Computed values

formula & space group & case & functional & remark & result \\
\hline
Hf2Nb3V3S12 & P1, No. 1 & - & hybrid DFT (HSE06) & - & average volume per atom 20.3 Å³/atom \\
Sc2Se2Te & Immm & - & hybrid DFT (HSE06) & - & bulk modulus 46 GPa \\
Ba4SeTe3 & Pmmm, No. 47 & at 1.5 GPa & DFT (LDA) & - & average volume per atom 37.6 Å³/atom \\
Ba2Cu & P-3m1, No. 164 & - & DFT (r2SCAN) & - & minimum optical phonon frequency ω_min at the Γ point (imaginary modes negative) 50.44 1/cm; ρ_ph(300 K) in the ab plane 50.19 micro-ohm cm; phonon contribution to the c-axis resistivity at 300 K 45.73 micro-ohm cm; λ_e-ph 0.395; electron MFP at 300 K 5.456 nm \\
TiAg2 & P4/nmm & - & PBEsol+SOC & - & D(E) averaged from about 0.2 eV below to about 0.2 eV above E_F 0.551 states/eV per atom \\
LaCoH6 & R-3m, No. 166 & -1.5% biaxial strain in the (0001) plane, other dimensions held & DFT (LDA) & - & low-frequency dielectric constant 26.6 \\
Cd4Be2STe5 & P3m1, No. 156 & - & PBEsol+SOC & doubtful: it includes the strain energy of another functional's geometry & formation energy per atom -0.26 eV per atom \\
CaTlSbBr2F4 & C2, No. 5 & - & PET-MAD-S 1.6 (machine-learned potential) & - & average volume per atom 24.6 Å³/atom \\
Ca2Sn2SiP & P4mm, No. 99 & on the lattice of Ca2Sn2AsP & DFT-PBEsol & - & ρλ along the c-axis 41.75 10⁻¹⁶ Ω m² \\
TaTi2AlB & P4/mmm & - & DFT (r2SCAN) & - & calculated band gap 0.00 eV \\
MgLaPt2Al2 & P-3m1, No. 164 & - & r2SCAN+SOC & - & D(E) averaged from about 0.2 eV below to about 0.2 eV above E_F 0.539 states/eV per atom \\
TiNi3Li2 & P4/mmm & on the lattice of TiNi3Zn2 & MGGAC & - & calculated band gap 0.00 eV \\
Rh2CdCu3 & Cmmm, No. 65 & - & DFT (LDA) & - & D(E) averaged from about 0.2 eV below to about 0.2 eV above E_F 0.973 states/eV per atom \\
Mg4ZnCdO6 & C2/m, No. 12 & - & SevenNet-l3i5 (machine-learned potential) & - & bulk modulus 153 GPa \\
Sr3SSe2 & P-3m1 & - & vdW-DF3-opt2 & - & average volume per atom 29.1 Å³/atom \\
Mg4RhNi & I422, No. 97 & - & HSE12s & doubtful & D(E) averaged from about 0.2 eV below to about 0.2 eV above E_F 0.354 states/eV per atom \\
HfS2 & C2/m, No. 12 & - & DFT-PBEsol & - & average volume per atom 21.7 Å³/atom \\
CaN2Cl2 & C2/m, No. 12 & +0.8% biaxial strain in the (001) plane & MACE-MPA-0+D3(BJ) (machine-learned potential) & without LO-TO splitting & highest optical phonon frequency at Γ 2393 1/cm \\
Mg2HgZn5Se8 & P3m1, No. 156 & +3% uniaxial strain along [11-20] & DFT-PBEsol & - & minimum optical phonon frequency ω_min at the Γ point (imaginary modes negative) 15.74 1/cm \\
In4NP3 & R3m, No. 160 & - & hybrid DFT (HSE06) & - & average volume per atom 23.0 Å³/atom \\
In5GaS8 & I-4, No. 82 & -1% uniaxial strain along [110] & DFT-PBEsol & - & D(E) averaged from about 0.4 eV below to about 0.4 eV above E_F 0.246 states/eV per atom; strain-induced change in total energy 0.444 meV per atom; longitudinal stress in uniaxial tension (+) or compression (−) -0.636 GPa \\
CaTlSbCl6 & P312, No. 149 & - & MVS & - & hole conductivity effective mass (directional harmonic mean) 1.280 m_0 \\
TiW2NbSi4 & Pmm2, No. 25 & - & SCAN & - & D(E) averaged from about 0.2 eV below to about 0.2 eV above E_F 0.441 states/eV per atom \\
anatase TiO2 & - & +1.6% biaxial strain in the (001) plane, other dimensions held & DFT-PBEsol & - & average distance from each atom to its closest neighbor 1.959 angstrom; shortest O–neighbor distance in the first coordination shell 1.959 angstrom; longest center-to-vertex distance in the O coordination polyhedron 1.985 angstrom \\